DFT results

LaY2ScP4 (No. 74), under biaxial strain of -2.25% in the (001) plane; DFT-HSE06; computed band gap: 0.00 eV
AgCuFe2O4 (No. 187); DFT-r2SCAN; average volume per atom: 11.9 Å^3/atom
Cs4Au2AsP (No. 38), uniaxially strained by -2.4% along [100]; GLLB-SC (remark: doubtful); electron effective mass m*: 0.47 m_e
Gd4PtHg2Ga (No. 47); DFT-HSE06 (remark: without LO-TO splitting); highest-frequency Γ mode without LO–TO splitting: 149 cm-1
Ag2IrCl6 (No. 148); DFT (LDA); density of states N(E) averaged over approximately EF ± 0.2 eV: 0.843 states/eV per atom; G_Hill: 12.62 GPa; Young's modulus (Voigt–Reuss–Hill average): 33.57 GPa; second-order elastic constant C11: 63.05 GPa; second-order elastic constant C12: 37.01 GPa; second-order elastic constant C13: 19.97 GPa
C6HF2N3O6 (C2); rVV10; lowest zone-centre optic mode frequency (negative when imaginary): 25.41 cm-1
WCr2PtN (No. 123); DFT-HSE06; average volume per atom: 12.7 Å^3/atom
Y2TaNbSn2 (No. 115), +1.5% [110]/[001] shear strain; DFT-PBEsol; density of states N(E) averaged over approximately EF ± 0.2 eV: 1.042 states/eV per atom; E(ε) − E(0): 0.825 meV per atom; τ: 0.763 GPa
Na2InBiCl6 (No. 146); DFT-HSE06; average volume per atom: 30.0 Å^3/atom
TaZnTl2 (No. 123); MACE-MPA-0 (machine-learned potential); second-order elastic constant C44: 40.64 GPa; Poisson's ratio (Voigt–Reuss–Hill average): 0.396; polycrystalline P-wave velocity: 3.080 km/s; transverse sound velocity vt of the polycrystalline aggregate: 1.277 km/s; Debye temperature from elastic wave velocities: 158.8 K
VFeGa (I4mm); HSEsol; Debye temperature from elastic wave velocities: 487.0 K
W5Mn3 (No. 139), with the lattice vectors of Fe5Mn3; DFT-PBEsol; K0: 793 GPa